r2SCAN molecular dynamics predicts that the recoil ejection of In from the surface of bare bixbyite In2O3(111) (kick 25° from the outward normal at a random open azimuth to the In atom, which has 5 In-O bonds to the surface and lies 0.87 Å below the highest atom, 1.78 nm² cell at 0 K, one trajectory after a recoil of 17.47 eV) has a local magnetic moment in the atomic spheres of the In at 88.96 fs of 0.01 Bohr magnetons, a local magnetic moment in the atomic spheres of the In at 108.15 fs of 0.01 Bohr magnetons, a local magnetic moment in the atomic spheres of the In at 125.82 fs of 0.01 Bohr magnetons, a local magnetic moment in the atomic spheres of the In at 146.82 fs of 0.01 Bohr magnetons and a local magnetic moment in the atomic spheres of the In at 170.82 fs of 0.04 Bohr magnetons.